CdHg5Se3Te3 [P3m1]
functional: HISS+SOC
remark: doubtful: the gap is so narrow that the bands may be crossed or inverted
calculated minimum vertical band gap: 0.127 eV

Rb2MgCl2Br2 [I4/mmm]
functional: HISS
calculated minimum vertical band gap: 6.357 eV
reciprocal of the direction-averaged inverse hole effective mass: 1.881 m₀
VRH shear modulus G: 10.21 GPa
Young's modulus (Voigt–Reuss–Hill average): 26.26 GPa
elastic modulus C11: 41.09 GPa
elastic modulus C12: 13.67 GPa

Al4N3P [Cm]
functional: PBEsol
calculated minimum vertical band gap: 0.329 eV

BaSbAsO6 [P312], at 16 GPa
functional: HSE06
calculated minimum vertical band gap: 5.837 eV

Ba2HfZrO6 [Fm-3m], -1% biaxial strain in the (001) plane
functional: HSE06
calculated minimum vertical band gap: 4.910 eV
strain energy per atom: 3.883 meV atom⁻¹
half-trace of the in-plane stress tensor (compression negative): -3.981 GPa

ordered YSc0.5In0.5N2 [P4mm], +2% (001) biaxial strain, out-of-plane dimension fixed
functional: HSE06
calculated minimum vertical band gap: 1.514 eV

NaLiAu2F8 [C2/m], +3.6% biaxial strain in the (001) plane
functional: HSE06
calculated minimum vertical band gap: 4.598 eV
strain energy per atom: 6.707 meV atom⁻¹
half-trace of the in-plane stress tensor (compression negative): 1.860 GPa

SnTiS2Se2 [C2]
functional: HISS
calculated minimum vertical band gap: 2.905 eV

Sr4Zn3HgAs4 [P1]
functional: HSE06
remark: doubtful
calculated minimum vertical band gap: 1.429 eV

CsRbK2ZnAs2 [R3m]
functional: r2SCAN+D4
calculated minimum vertical band gap: 1.054 eV

KMgCuSe2 [P2/c]
functional: HSE06
calculated minimum vertical band gap: 3.454 eV

In3Al4P7 [R3m], +3.6% axial strain in the [1-100] direction
functional: HISS
calculated minimum vertical band gap: 2.726 eV

SAt [P-1]
functional: BEEF-vdW
remark: doubtful: it relaxed to a cell whose proportions differ from the given one's by over 8%
calculated minimum vertical band gap: 1.536 eV

InGa5Sb6 [R3], (0001) biaxial strain, ε = -1%
functional: evGW@r2SCAN
calculated minimum vertical band gap: 0.738 eV

Rb2AuBi [Cmcm]
functional: DD-PBE0
calculated minimum vertical band gap: 1.409 eV

In2ZrF6 [P-3m1]
functional: HSE06
calculated minimum vertical band gap: 4.517 eV